Simulation summary

monoclinic intermetallic Au$_{8}$Cu$_{3}$ (C2/m, #12), neutral H$_{\mathrm{i}}$, supercell size: 33 atoms; r²SCAN; average DOS within approximately ±0.4 eV of the Fermi level: 0.273 states/eV per atom
tetragonal intermetallic ZrTi$_{4}$Co (P4/mmm, #123), Ta$_{\mathrm{Zr}}$, substituted fraction x = 1/4; HSE06; average DOS within approximately ±0.4 eV of the Fermi level: 0.792 states/eV per atom; spin polarisation in the vicinity of the Fermi level: 5.85 %; cell spin magnetic moment: 1.318 Bohr magnetons; largest on-site spin moment: 1.632 Bohr magnetons
antiperovskite La3InO (Pm-3m), neutral O vacancy, 40-atom cell; r²SCAN; average DOS within approximately ±0.4 eV of the Fermi level: 0.735 states/eV per atom
triclinic Ti$_{15}$Te$_{10}$Br$_{2}$ (P$\bar{1}$, #2), distant pair; optPBE-vdW; average DOS within approximately ±0.4 eV of the Fermi level: 0.833 states/eV per atom
kagome iron germanide, Rh$_{\mathrm{Ge}}$ (site 2 of 2), substituted fraction x = 1/18; HSE06; average DOS within approximately ±0.4 eV of the Fermi level: 0.367 states/eV per atom; spin polarisation in the vicinity of the Fermi level: -3.80 %; cell spin magnetic moment: 43.86 Bohr magnetons; largest on-site spin moment: 2.715 Bohr magnetons
BaPdGa6 (P4/mmm), neutral Ga vacancy (next to 5 Ga), 32-atom cell; PBEsol; average DOS within approximately ±0.4 eV of the Fermi level: 0.376 states/eV per atom
tetragonal lanthanum iron cobalt boride (LaFeCoB$_{2}$) (I$\bar{4}$m2, #119); optB88-vdW (remark: doubtful: the average over energy may be far from the value at the Fermi level itself, and can even change the other way); average DOS within approximately ±0.4 eV of the Fermi level: 0.610 states/eV per atom
tetragonal scandium manganese rhodium boride (Sc$_{2}$MnRh$_{5}$B$_{2}$) (P4/mbm, #127), Co$_{\mathrm{Mn}}$, substituted fraction x = 1/4; r2SCAN+rVV10 (remark: not the ground state); average DOS within approximately ±0.4 eV of the Fermi level: 0.351 states/eV per atom; spin polarisation in the vicinity of the Fermi level: 18.80 %; cell spin magnetic moment: 16.31 Bohr magnetons; largest on-site spin moment: 4.063 Bohr magnetons